Simulation summary

DD-PBE0 on HSE06 geometries predicts that a pair made of hydrogen at an interstitial site and germanium on the aluminum site in alpha-aluminum(III) oxide (charge +1, spin 1/2, about C1 symmetry, nucleus: O with 3 Al at 1.87 to 1.94 Å and 1 Ge at 2.14 Å, 2.14 Å from the atom with the most spin) (remark: this charge is never the stable one) has an isotropic ¹⁷O hyperfine coupling a of -79.1 MHz, an axial ¹⁷O hyperfine coupling b (A∥ = a + 2b) of -13.7 MHz, a quadrupole coupling eQVzz/h of ¹⁷O of 2.33 MHz and a net spin on the atom (in its Voronoi cell) of 0.084 electrons. r2SCAN on HSE06 geometries gives a pair made of fluorine at an interstitial site and nitrogen on the oxygen site in α-quartz silicon(IV) oxide (charge +1, spin 1/2, about C1 symmetry, nucleus: O with 2 Si at 1.58 to 1.63 Å, 2.73 Å from the atom with the most spin) (remark: in a test radical the isotropic part was over 25% off the all-electron value) an isotropic ¹⁷O hyperfine coupling a of -1.79 MHz and an axial ¹⁷O hyperfine coupling b (A∥ = a + 2b) of -5.17 MHz. DD-PBE0 on HSE06 geometries predicts that a zirconium self-interstitial in m-zirconium(IV) oxide (charge +3, spin 1/2, about C1 symmetry, nucleus: O with 4 Zr at 2.03 to 2.25 Å, 2.03 Å from the atom with the most spin) has an isotropic ¹⁷O hyperfine coupling a of -1.23 MHz, an axial ¹⁷O hyperfine coupling b (A∥ = a + 2b) of -3.92 MHz, a quadrupole coupling eQVzz/h of ¹⁷O of -2.15 MHz and a net spin on the atom (in its Voronoi cell) of 0.029 electrons. DD-PBE0 on HSE06 geometries gives nitrogen on the oxygen site in monoclinic InGaZnO₄ (indium gallium zinc oxide) in No. 10 (Ga and Zn ordered in rows, charge 0, spin 1/2, on the O site with 2 Ga and 2 Zn at a mean 2.03 Å, about Cs symmetry, nucleus: O with 1 Zn at 2.00 Å and 3 In at 2.15 to 2.16 Å, 2.93 Å from the atom with the most spin) an isotropic ¹⁷O hyperfine coupling a of -8.62 MHz, an axial ¹⁷O hyperfine coupling b (A∥ = a + 2b) of -4.01 MHz, a quadrupole coupling eQVzz/h of ¹⁷O of 0.56 MHz and a net spin on the atom (in its Voronoi cell) of 0.021 electrons. DD-PBE0 on HSE06 geometries predicts that tantalum on the hafnium site in monoclinic hafnium(IV) oxide in No. 14 (charge -1, spin 1, about C1 symmetry, nucleus: O with 3 Hf at 2.13 to 2.23 Å and 1 Ta at 2.21 Å, 2.21 Å from the atom with the most spin) has an isotropic ¹⁷O hyperfine coupling a of 1.83 MHz, an axial ¹⁷O hyperfine coupling b (A∥ = a + 2b) of -2.10 MHz, a quadrupole coupling eQVzz/h of ¹⁷O of -0.99 MHz and a net spin on the atom (in its Voronoi cell) of 0.079 electrons. DD-PBE0 on HSE06 geometries predicts that a pair made of an oxygen-site vacancy and an oxygen-site vacancy in tetragonal HfSiO₄ (hafnium(IV) silicate) in No. 141 (charge -1, spin 1/2, about C1 symmetry, nucleus: O with 1 Si at 1.60 Å and 2 Hf at 2.05 to 2.58 Å, 2.58 Å from the atom with the most spin) (remark: this charge is never the stable one) has an isotropic ¹⁷O hyperfine coupling a of -12.4 MHz, an axial ¹⁷O hyperfine coupling b (A∥ = a + 2b) of -1.28 MHz, a quadrupole coupling eQVzz/h of ¹⁷O of -3.16 MHz and a net spin on the atom (in its Voronoi cell) of 0.013 electrons. PBEsol on HSE06 geometries predicts that gallium on the titanium site in rutile (titanium(IV) oxide) (charge +1, spin 1, about Cs symmetry, nucleus: O with 3 Ti at 1.92 to 2.09 Å, 2.71 Å from the atom with the most spin, mean of 2 alike) has an isotropic ¹⁷O hyperfine coupling a of -5.14 MHz, an axial ¹⁷O hyperfine coupling b (A∥ = a + 2b) of 3.63 MHz, a quadrupole coupling eQVzz/h of ¹⁷O of -1.46 MHz and a net spin on the atom (in its Voronoi cell) of 0.087 electrons. r2SCAN on HSE06 geometries predicts that a vacancy of Ga in β-Ga2O3 in C2/m (charge -1, spin 1, on the Ga site with 4 O at a mean 1.84 Å, about C2h symmetry, nucleus: O with 4 Ga at 1.88 to 2.10 Å, 2.74 Å from the atom with the most spin, mean of 4 alike) (remark: in a test radical the isotropic part was over 25% off the all-electron value) has an isotropic ¹⁷O hyperfine coupling a of -2.70 MHz and an axial ¹⁷O hyperfine coupling b (A∥ = a + 2b) of -2.95 MHz. PBEsol on HSE06 geometries gives germanium on the hafnium site in monoclinic ordered Hf₀.₅Zr₀.₅O₂ in No. 7 (polar orthorhombic phase, Hf and Zr in alternate (001) planes, charge +1, spin 1/2, about C1 symmetry, nucleus: O with 1 Ge at 1.98 Å, 1 Hf at 2.09 Å and 1 Zr at 2.24 Å, 2.32 Å from the atom with the most spin) an isotropic ¹⁷O hyperfine coupling a of -29.0 MHz, an axial ¹⁷O hyperfine coupling b (A∥ = a + 2b) of -45.2 MHz, a quadrupole coupling eQVzz/h of ¹⁷O of -3.59 MHz and a net spin on the atom (in its Voronoi cell) of 0.288 electrons. PBEsol on HSE06 geometries gives a pair made of an indium-site vacancy and magnesium on the indium site in bixbyite diindium trioxide (charge -1, spin 1/2, on the In site with 6 O at a mean 2.18 Å and the In site with 6 O at a mean 2.19 Å, about C1 symmetry, nucleus: O with 4 In at 2.16 to 2.26 Å, 3.61 Å from the atom with the most spin) an isotropic ¹⁷O hyperfine coupling a of -5.38 MHz, an axial ¹⁷O hyperfine coupling b (A∥ = a + 2b) of -4.07 MHz, a quadrupole coupling eQVzz/h of ¹⁷O of -1.31 MHz and a net spin on the atom (in its Voronoi cell) of 0.024 electrons. PBEsol on HSE06 geometries predicts that nickel on the zinc site in ZnO (zinc monoxide) (charge +1, spin 3/2, about C3v symmetry, nucleus: O with 4 Zn at 1.95 to 1.98 Å, 4.96 Å from the atom with the most spin, mean of 6 alike) has an isotropic ¹⁷O hyperfine coupling a of -0.52 MHz, an axial ¹⁷O hyperfine coupling b (A∥ = a + 2b) of -0.59 MHz, a quadrupole coupling eQVzz/h of ¹⁷O of -0.49 MHz and a net spin on the atom (in its Voronoi cell) of 0.009 electrons.